formula  space group  case  theory  remark  result
monoclinic ZrO2  P2_1/c  Ga–F complex (Ga_Zr–F_i), charge -1, spin 1/2, about C1 symmetry, nucleus: F with 3 Zr at 2.15 to 2.68 Å and 3 O at 2.38 to 2.45 Å, part of the defect, 2.38 Å from the atom with the most spin  HSE  this charge is never the stable one  net spin on the atom (in its Voronoi cell) 0.000 electrons; net p spin on the atom (in its PAW sphere) 0.001 electrons
reaction SiH2(SiH3)-SiH3 + F⁻ (Si-Si cleavage, aqueous, Si cluster model)  -  2 further explicit waters, etchant at 1 mol/L, associative path  ωB97M-V/SMD//B3LYP-D4  this method missed its lab check; rough, as its top isn't a saddle  Gibbs energy barrier at 25 °C (largest rise from the reactants or any minimum reached first) 80.7 kJ/mol; log10 of the Eyring rate per bond in s⁻¹ (25 °C, 1 mol/L of etchant) -1.3; log10 of the second-order Eyring rate constant per bond in L mol⁻¹ s⁻¹ (25 °C, dilute limit) -1.3
V2N  P-31m  Pt migration by the interstitial mechanism  r²SCAN  -  Bader charge of Pt (in the lowest state) -1.75 e; magnetic moment of Pt (in the lowest state) 0 μB; relaxation volume (in the lowest state) 20.9 Å³; shortest Pt-V distance (in the lowest state) 2.26 Å
CH3I on Si-terminated Mo5Si3(110)  -  -  detailed balance with unit sticking on rev-vdW-DF2  this method missed its lab check on binding energies  log10 of the desorption rate constant in s⁻¹ (200 °C) 6.4; log10 of the desorption rate constant in s⁻¹ (300 °C) 7.9; log10 of the desorption rate constant in s⁻¹ (400 °C) 8.9
cubic RuSi  Pm-3m  in shear on (110) along [001], other stresses relaxed  r²SCAN  past the first instability in r2SCAN  distance between the Ru-Si neighbours that the load stretches most (at 35% shear strain) 3.168 Å
amorphous InGaO_x (In/Ga = 1/2)  -  In atom (neighbours O at 2.10, 2.10, 2.14 and 2.16 Å; H at 1.86 Å; nearest metal In at 3.10 Å; 1.86 Å from the defect) at interstitial H (charge -1; as H on metal; nearest metals In at 1.9 Å, In at 2.0 Å, Ga at 3.2 Å, Ga at 3.2 Å and In at 3.5 Å)  r²SCAN  not checked against measurements; a learned potential made the glass; usually not the lowest form at this charge; includes a lasting rearrangement of the glass; without the cell's charged background, about 0.2 eV higher per unit of positive charge; with the core hole its sign may differ  initial-state In 1s binding-energy shift (relative to its element's mean in the defect-free film) 0.38 eV; initial-state In 1s binding-energy shift (relative to the same atom without the defect) 0.16 eV
the gas-phase dissociative electron attachment e⁻ + Hf(NiPr2)(OMe)3 → Hf(NiPr2)(OMe)2⁻ + OCH3  -  -  r2SCAN-D4//ωB97X-D3(BJ)  not checked against measurements  thermochemical threshold energy at 0 K 4.76 eV
the gas-phase oxidative addition IrH(CO)3 + HI → IrH2I(CO)3  -  -  transition-state theory with Eckart tunneling on CCSD(T)//ωB97X-D3(BJ)  the same calculation in ωB97M-V missed its lab check on rates; overstated, as the saddle lies below the reactants; may be far slower at low pressure; its basis overbinds saddles with such heavy atoms, so the barrier is probably too low  log10 of the rate constant in cm³ molecule⁻¹ s⁻¹ (100 °C, high-pressure limit) -10.0; log10 of the rate constant in cm³ molecule⁻¹ s⁻¹ (200 °C, high-pressure limit) -10.5; log10 of the rate constant in cm³ molecule⁻¹ s⁻¹ (300 °C, high-pressure limit) -11.0; log10 of the rate constant in cm³ molecule⁻¹ s⁻¹ (400 °C, high-pressure limit) -11.3
amorphous InGaZnO_x (In/Ga/Zn molar ratio 2/1/3)  -  O atom (bonded to 2 In and 2 Zn; 2.70 Å from the defect) at an O vacancy holding two H (charge 0; as two H on metals; the missing O was bonded to 4 In; nearest metals In at 2.2 Å, In at 2.3 Å, In at 2.4 Å, In at 2.8 Å and Zn at 3.0 Å)  r²SCAN  such values missed their lab check; a learned potential made the glass; the sign means little, as η is near 1  quadrupole coupling C_Q of ¹⁷O -3.37 MHz; field-gradient asymmetry η 0.97
clean monoclinic HfO2(-111) surface  -  C atom (in C9H17N2Zr; bonded to 3 H and N; 1.7 Å above the adsorbate-free surface's top heavy atom; one of 3 alike) of the adsorbed product of the step ZrCp(NMe2)3 → Zr(C5H5)(NMe2)2* + NMe2*, coverage 0.76 per nm²  PBEsol ΔSCF on r2SCAN+rVV10 geometries  not checked against measurements; the product may have lower forms  core-level C 1s binding-energy shift (relative to C bonded to 3 H and N in gaseous ZrCp(NMe2)3) -0.16 eV
hydroxylated (101) surface of α-cristobalite SiO2 with 4.9 single silanol groups nm⁻²  -  etch step (*O)SiF3 + HF(g) + H2O(g) → *OH + H2O(g) + SiF4(g) (HF breaking the last Si-O back bond, with H2O as the proton's relay; once the site has reacted with 2 HF), 1.63 nm² cell  ωB97M-V//r2SCAN+rVV10 with a CCSD(T) cluster correction  r2SCAN+rVV10 missed its lab check on barriers  activation barrier (from the adsorbed state) 0.98 eV; transition-state energy (relative to the separated reactants) -0.15 eV; reverse barrier (from the adsorbed products) 0.83 eV; overall barrier (largest rise from any state to a later one, desorption included) 1.07 eV
cubic Rh  Fm-3m  in compression along [110], other stresses relaxed  r²SCAN  -  transverse strain (perpendicular to the load and to [001], at 0.8% compressive strain) 0.1 %; transverse strain (perpendicular to the load and to [001], at 2% compressive strain) 0.2 %; transverse strain (perpendicular to the load and to [001], at 4% compressive strain) 0.4 %; transverse strain (perpendicular to the load and to [001], at 6% compressive strain) 0.5 %; transverse strain (perpendicular to the load and to [001], at 8% compressive strain) 0.7 %; transverse strain (perpendicular to the load and to [001], at 10% compressive strain) 0.9 %
Si0.5Ge0.5(100) with OH and H coadsorbed at the Si and Ge sites, respectively, of every dimer, on alternate sides of the row  -  F atom (in F2N; bonded to N; accepting an H bond from O; one of 2 alike) of reacted NF3 (split into F2N (on Ge) and F (on Si)), coverage 0.82 per nm²  r2SCAN+rVV10  one random arrangement of the alloy; other products may be lower  bond length F-N 1.44 Å; hydrogen-bond length from H to its acceptor (accepted from O) 2.09 Å; height above the adsorbate-free surface's top heavy atom 0.7 Å
bare Mo(110)  -  band of the O-H stretch of OH bonded to three Mo (one mode per cell) at the reacting site after the step H2O → OH* + H* (H2O dissociates at a bond to H), 1.1 nm² cell  GGA-PBEsol  such values missed their lab check in r2SCAN+rVV10; the product may have lower forms  harmonic wavenumber 3632 cm-1
reaction cyclo[CH(SiH2)CHCHCHCH]* → (Cp)* + SiH2* on Co/Si-terminated CoSi2(110)  -  -  r2SCAN+rVV10//rev-vdW-DF2  not checked against measurements  reaction energy (each species adsorbed separately) -0.11 eV
gas-phase dissociation Sc(NEtMe)2(OH) → Sc(NEtMe)2 + OH  -  -  PBE0-D3(BJ)//ωB97X-D3(BJ)  not checked against measurements  bond dissociation energy at 0 K 5.35 eV
a free-standing (101) film of 8 cation layers cut from polar orthorhombic (Pca21) Hf0.5Zr0.5O2  -  polar axis c, Hf and Zr in alternate planes, at -3% biaxial strain, bare  r2SCAN+rVV10  not checked against measurements; includes the effect of the field from its faces' net charge; it may have no barrier to the lower form; only metastable  excess stress per face along the cell's 4.89 Å edge (positive if tensile) -0.44 N/m; excess stress per face perpendicular to the cell's 4.89 Å edge (positive if tensile) 6.09 N/m; magnitude of the shear excess stress per face along the cell's 4.89 Å edge 0.15 N/m
amorphous La2Si2O7  -  reaction Si-O + HF → Si-F + H-O of one molecule with one Si-O bond, at one 1.64 Å bond picked for a low product, with the attacked Si bonded to 4 O, and the leaving O to 1 Si and 2 La at angles of 96° and 108° to the bond  transition-state theory on r2SCAN+rVV10  not checked against measurements; a learned potential made the glass; other bonds change too; the search is unsure in glasses with a metal; the highest of 2 saddles; includes the molecule's move from another atom, where it may react more easily; rough, as the saddle's unstable mode wasn't resolved; a higher saddle may lie on the way; no tunnelling or back reaction  log10 of the rate constant in s⁻¹ (once the molecule is beside the bond, 400 °C) 3.8; log10 of the rate constant in s⁻¹ (once the molecule is beside the bond, 900 °C) 7.4
orthorhombic RhSi  Pnma  interstitial Zn  optB86b-vdW on r2SCAN geometries  not checked against measurements  solution energy (against bulk Zn) 2.48 eV
cubic diamond (C)  -  nitrogen-vacancy (NV) center (N_C–V_C), net spin 2 μB at charge -1 and 1 μB at charge -2  HSE  such energies were too low in their lab check  vertical emission energy if radiative (electron capture at charge -1) 0.29 eV; vertical photoionization energy (electron release from charge -2) 0.52 eV; vertical emission energy if radiative (hole capture at charge -2) 4.78 eV; vertical photoionization energy (hole release from charge -1) 5.00 eV
cubic CdSe  F-43m  in tension along [100], other stresses relaxed  r²SCAN  on a k-mesh that may miss the band edges; past the first instability in r2SCAN  calculated band gap (at 42.5% tensile strain) 0.00 eV; calculated band gap (at 45% tensile strain) 0.00 eV; calculated band gap (at 47.5% tensile strain) 0.00 eV; calculated band gap (at 50% tensile strain) 0.00 eV; calculated band gap (at 52.5% tensile strain) 0.00 eV
Pca2₁ HfO2 with 3.12% Be on cation sites, compensated by vacancies on 1.56% of O sites  -  clamped to the polar phase's (111) plane at -2% biaxial strain, in its own lowest orientation, one quasi-random Hf31BeO63 cell  r2SCAN+rVV10  -  effective coordination number of Be 3.0; mean bond length of Be 1.565 Å; effective coordination number of Hf 6.7; mean bond length of Hf 2.112 Å; effective coordination number of O 3.3; mean bond length of O 2.087 Å
a-HfO2-coated a-InGaZnO4  -  O atom (bonded to 2 Ga at 1.84 to 1.88 Å and 1 In at 2.07 Å; 4.5 Å from the defect's centre; 4.3 Å into the amorphous InGaZnO4 from the other interface) at an O vacancy (charge +2; 6.5 Å into the amorphous InGaZnO4 from the interface) in a stack  r2SCAN ΔSCF on HSE06 geometries  atoms' shifts narrowly missed their lab check; one small model of the interface  core-level O 1s binding-energy shift (relative to the same atom without the defect) 0.49 eV
amorphous InGaZnO_x (In/Ga/Zn molar ratio 3/2/1)  -  O atom (bonded to 2 In and 1 Ga; 2.68 Å from the defect) at an O vacancy holding one H (charge +1; as H on metal; the missing O was bonded to 1 In and 2 Ga; nearest metals Ga at 1.7 Å, Ga at 2.1 Å, In at 2.5 Å, Ga at 3.0 Å and Zn at 3.6 Å)  r²SCAN  not checked against measurements; a learned potential made the glass; without the cell's charged background, about 0.2 eV higher per unit of positive charge; with the core hole its sign may differ  initial-state O 1s binding-energy shift (relative to its element's mean in the defect-free film) -0.21 eV; initial-state O 1s binding-energy shift (relative to the same atom without the defect) -0.06 eV
amorphous Nb2O5 network  -  reaction Nb-O + HF → Nb-F + H-O of one molecule with one Nb-O bond, at one 1.88 Å bond picked for a low product, with the attacked Nb bonded to 5 O, and the leaving O to 2 Nb at an angle of 99° to the bond  r2SCAN+rVV10  a learned potential made the glass  calculated gap of the cell at Γ (before the molecule comes) 3.10 eV
the reaction CCHCHC(C)C* → CCHCHCC* + C* on Ir(211) precovered with 3.7 O per nm²  -  1.09 nm² cell  harmonic transition-state theory on rev-vdW-DF2  this method missed its lab check on clean surfaces' barriers; the layer rearranges into a higher form than its reference, and a lower one may exist  log10 of the forward rate constant in s⁻¹ (200 °C) -0.8; log10 of the forward rate constant in s⁻¹ (300 °C) 1.7; log10 of the forward rate constant in s⁻¹ (400 °C) 3.5; log10 of the backward rate constant in s⁻¹ (300 °C, per site at unit coverages) -0.5
wurtzite AlN  -  C–Ca complex (C_N–Ca_Al), charge -1, spin 1/2, about C3v symmetry, nucleus: Ca with 3 N at 2.19 to 2.20 Å and 1 C at 2.25 Å, part of the defect, 2.25 Å from the atom with the most spin  HSE  -  quadrupole coupling eQVzz/h of ⁴³Ca -4.00 MHz; field-gradient asymmetry η 0.00; net spin on the atom (in its Voronoi cell) 0.085 electrons; net s spin on the atom (in its PAW sphere) 0.026 electrons; net p spin on the atom (in its PAW sphere) 0.014 electrons; net d spin on the atom (in its PAW sphere) 0.050 electrons
gaseous Co(CO)(NO)(py)  -  name: carbonyl(nitrosyl)(pyridine)cobalt  G0W0@ωB97X-D3(BJ)//ωB97X-D3(BJ)  not checked against measurements; spin-contaminated  binding energy of occupied level 31 (counted from the highest, with levels of like energy grouped) 18.3 eV; binding energy of occupied level 32 (counted from the highest, with levels of like energy grouped) 18.8 eV; binding energy of occupied level 33 (counted from the highest, with levels of like energy grouped) 19.4 eV; binding energy of occupied level 34 (counted from the highest, with levels of like energy grouped) 21.2 eV; binding energy of occupied level 35 (counted from the highest, with levels of like energy grouped) 21.6 eV; binding energy of occupied level 36 (counted from the highest, with levels of like energy grouped) 25.3 eV
anatase (TiO2)  -  Cu at the Ti position, net spin 4 μB at charge +1 and 3 μB at charge 0  DD-r2SCAN  the same atoms are lower as another defect; the host also self-traps holes; from an extrapolated curve; such barriers missed their lab check, and real ones can be far lower  classical capture barrier from the configuration-coordinate curves (hole capture at charge 0) 0.00 eV; Marcus capture barrier (hole capture at charge 0) 0.00 eV
a single Ge adatom on bare α-Al2O3(0001)  -  -  r2SCAN+rVV10  -  distance to the nearest O atom (at its lowest site) 1.93 Å; height above the clean surface's outermost atom (at its lowest site) 1.69 Å; Bader charge (at its lowest site) 0.11 e; magnitude of its Hirshfeld spin moment (at its lowest site) 0.00 μB
2H-WSe2  -  O–Ta complex (O_Se–Ta_W), 2H polytype, at the measured lattice, charge -1, Cs symmetry, local vibrational mode: the 2nd highest of 4  r²SCAN  -  share of the mode's kinetic energy (on the defect's O) 0.96; share of the mode's kinetic energy (on a W 2.07 Å from the defect's O) 0.02; angle of the motion from the c axis (for the defect's O) 90 degrees
h-BN  -  Mg at the B position, at the measured lattice, charge +1, spin 1, about C3v symmetry, nucleus: B with 3 N at 1.44 to 1.45 Å, 3.82 Å from the atom with the most spin, mean of 3 alike  r2SCAN on HSE06 geometries  -  quadrupole coupling eQVzz/h of ¹¹B 3.74 MHz; net spin on the atom (in its Voronoi cell) -0.002 electrons